DFT results

[PET-OMAD-S (machine-learned potential)] BaSe3 (barium triselenide) (Cmcm, no. 63), (001) facet, 14.6 Å thick film: surface energy = 0.21 J/m2
[MACE-MPA-0 (machine-learned potential)] TiIrZnGa(110) surface (F-43m, no. 216), 6.5 Å thick film: surface energy = 1.30 J/m2
[SevenNet-0 (machine-learned potential)] Mg5CuZn4 (P4/mmm, no. 123), point defect V_Mg^{0} (site 3 of 3), vs. pure elements, 40 atoms/cell: defect formation energy = 0.54 eV
[HSE] BaRhTeO6 (P312), (11-20) surface, 10.5 Å film (remark: doubtful: this k-mesh is coarse for a metal): ionization energy = 6.87 eV
[r²SCAN] Au2Cu, film, in (001) orientation,, ~11 Å thick, outermost Au replaced by Zn: density of states within about 0.2 eV of the Fermi level = 0.294 states/eV per atom
[optB88-vdW] Hg4SSe2Te (I-42m, no. 121), point defect H_i^{0}, vs. pure elements, 32 atoms/cell (remark: doubtful: it includes the strain energy of another functional's geometry): defect formation energy = 0.73 eV
[GGA-PBEsol] TlMnCl3 (Pnma), (010) surface, 5.6 Å film: surface energy = 0.22 J/m2
[r2SCAN+rVV10] ScIn2CrS6 (R3), neutral Cr-on-Sc antisite, 40-atom cell: net spin moment of the cell = 15 μB, largest spin moment on one atom = 2.946 μB
[GAM] Au5Cu2 (C2/c), (110) surface, 8.9 Å film (remark: doubtful: it includes the strain energy of another functional's geometry): surface energy = 0.73 J/m2
[MACE-MPA-0 (machine-learned potential)] MgPtIn (I4mm, no. 107): shear modulus (Hill average) = 27.05 GPa, Young's modulus (Hill average) = 73.64 GPa, elastic constant C11 = 95.62 GPa, elastic constant C12 = 84.41 GPa, elastic constant C13 = 72.70 GPa, elastic constant C33 = 155.4 GPa
[r²SCAN] Sc5Ni4Zn (P4/mmm), (110) surface, 6.7 Å film: surface energy = 1.45 J/m2
[r2SCAN+D3(BJ)] NbW4S5Se5 (Cm, no. 8), two-dimensional (2D) nanosheet, 1 ML (remark: doubtful: the average over energy may be far from the value at the Fermi level itself, and can even change the other way): density of states within about 0.2 eV of the Fermi level = 0.276 states/eV per atom
[HSEsol] Ti3Pd3Ge2Si(10-10) surface (P-62m, no. 189), 17.0 Å thick film: calculated band gap = 0.00 eV
[HSE03] CaRuCuSi2 (I-4m2, no. 119): calculated band gap = 0.00 eV
[GGA-PBEsol] In4GaAsSb4(100) surface (Imm2, no. 44), 9.0 Å thick film: electron affinity = 4.06 eV
[r²SCAN] TiMoGe4 (C2/m), Sc substituting for Ti, 1 in 6: lattice constant a = 9.022 Å, lattice constant b = 3.321 Å, lattice constant c = 6.756 Å, mean distance from the doped site to its 10 nearest neighbours = 2.811 Å, change in volume per atom = 1.277 %
[PBEsol+SOC] Cs2PuO2Cl4 (cesium plutonyl chloride) (C2/m, no. 12), (001) facet, 5.9 Å thick film: electron affinity = 5.37 eV
[HSE] SrRh2Zn, (11-20) film, about 11 Å thick (on the ordered crystal's own axes), with Co for the outermost Rh: net moment = 0.40 μB/atom
[r2SCAN+D3(BJ)-ATM] Ga3AlP3As (Pmm2, no. 25), point defect O_P (site 3 of 6), 1 of 12 replaced: substitution energy = -0.31 eV
[GGA-PBEsol] Nb2CrW2 (C2/m): volume = 15.6 Å³/atom
[r²SCAN] MnFe3PtPd, film, in (110) orientation,, film thickness ~8 Å, plane indexed on the ordered lattice, Ni replacing the outermost Mn atoms: net moment = 2.07 μB/atom
[GGA-PBEsol] pyrite-type lead dioxide (Pa-3, no. 205), point defect Cu_Pb, 1 of 8 replaced: net spin moment of the cell = 0.969 μB, largest spin moment on one atom = 0.391 μB
[LDA] Au2Cu2Sn (P4/mbm, no. 127): calculated band gap = 0.00 eV
[r2SCAN+SOC] Cu8Ge(100) surface (I4/mmm, no. 139), 3.8 Å thick film: work function = 4.16 eV
[PET-OMAD-S (machine-learned potential)] Pd5Au2Zn2 (C2/m, no. 12): lowest optical phonon at the zone centre (negative if imaginary) = 77.13 cm⁻¹
[MS-PBEl] Hf2BTe (R-3m, no. 166): density of states within about 0.4 eV of the Fermi level = 0.397 states/eV per atom
[r²SCAN] Sr3Bi2 (tristrontium dibismuthide) (R-3c, no. 167), (10-11) facet, 10.4 Å thick film: surface energy = 0.51 J/m2
[r2SCAN+D3(BJ)] MgI2 (magnesium iodide) (P3m1, no. 156), point defect S_I (site 3 of 6), 1 of 24 replaced: substitution energy = 1.76 eV
[GGA-PBEsol] HoTl3 (Pm-3m), (111) surface, 8.1 Å film: net moment = 0.87 μB/atom
[r2SCAN+SOC] In2Ga8P5Sb5 (Cm, no. 8), point defect V_Sb^{0} (site 1 of 5), vs. pure elements, 40 atoms/cell (remark: doubtful: it includes the strain energy of another functional's geometry): defect formation energy = 2.46 eV
[LDA] MnFe4PtNi2(010) surface (Cm, no. 8), 6.8 Å thick film: net moment = 2.02 μB/atom
[GGA-PBEsol] Sr2PtNi3Ge4 (C222), Cu substituting for Ni (4-fold site), 1 in 9: substitution energy = 0.32 eV